HCl adsorbed on α-quartz SiO2(0001) with 9.7 geminal silanols per nm², coverage 0.70 per nm², intact by RPBE-D3//r2SCAN+rVV10 (remark: the same calculation in r2SCAN+rVV10 missed its lab check) → adsorbate binding energy E_b (more negative = stronger binding) -0.21 eV
BCl3 adsorbed on fluorinated monoclinic HfO2(-111), with 18.3 F per nm², coverage 0.76 per nm², intact by ωB97M-V//r2SCAN+rVV10 (remark: not checked against measurements; the surface is metastable, as it has a lower form) → adsorbate binding energy E_b (more negative = stronger binding) -0.48 eV
SiMe2(NMe2)2 adsorbed on amorphous Al2O3 with 7.2 OH per nm², coverage 0.90 per nm², intact by rev-vdW-DF2//r2SCAN+rVV10 (remark: not checked against measurements; one small patch, and a learned potential made the glass; the surface is metastable, as it has a lower form) → adsorbate binding energy E_b (more negative = stronger binding) -1.26 eV
SiMe3(NMe2) adsorbed on Si(100)-(2×1), with one OH and one H on each dimer, and every OH on the same side of the row, coverage 0.85 per nm², intact by RPA+rSE@PBEsol//r2SCAN+rVV10 (remark: not checked against measurements) → adsorbate binding energy E_b (more negative = stronger binding) -0.80 eV